First-principles data

PBEsol + harmonic transition-state theory on rescaled r²SCAN geometries and vibrations run on zirconium disilicide (Cmcm), interstitial argon diffusion, ground state Ar on a Si site with the Si ejected, along the fast axis [100], p(Ar) = 1 bar, ideal dilute solution, compound formation neglected (remark: not checked against measurements; the small cell strains the saddle, raising its energy; one saddle of the network is mostly a move of host atoms, with an assumed prefactor; reaching this path from the most stable site may cost more) finished: log₁₀[Φ/(atoms m⁻¹ s⁻¹)] at 100 °C = -105.5, log₁₀[Φ/(atoms m⁻¹ s⁻¹)] at 400 °C = -51.8, log₁₀[Φ/(atoms m⁻¹ s⁻¹)] at 800 °C = -26.8